Simulation summary

formula	symmetry	method	result
monoclinic Ta2PtS7	C2/m, #12	r2SCAN+rVV10	Bader partial charge averaged over Pt sites 0.24 e; Bader partial charge averaged over Ta sites 2.13 e; Bader partial charge averaged over S sites -0.64 e
monoclinic TiPd2Au6	C2/m, #12	r2SCAN meta-GGA	atomic volume 17 Å^3/atom
tetragonal YCu2ScO2Se2	P4mm, #99	r2SCAN meta-GGA	electron density-of-states effective mass 2.2 m0; effective density of states in the conduction band at 300 K 8.4e+19 cm^-3; energy of the next conduction band above the lowest one 0.76 eV; m_h 0.82 m0; m_dh* 3.3 m0; 300 K effective density of valence-band states N_V 1.5e+20 cm^-3
monoclinic InCrI6	C2, #5	r2SCAN+U+rVV10	magnitude of m_s(Cr) with SOC 3.19 μB